First-principles data

Rb2CrSe3 (space group C2/c) / r2SCAN / computed direct gap Eg^dir 0.24 eV
GaTeCl (space group Pnnm) / HSE06 / computed direct gap Eg^dir 2.99 eV
magnesium gold tin sulfide MgAu2SnS4 (space group P2, #3) / HSE06 / computed direct gap Eg^dir 2.43 eV / computed energy gap including spin-orbit interaction 2.14 eV
copper gold aluminum sulfide CuAuAl2S4 (space group I-42m, #121) / HSE06 / computed direct gap Eg^dir 2.15 eV / crystallographic density Dx 4.66 g/cc / E_hull (compound itself excluded from the hull) 93 meV/atom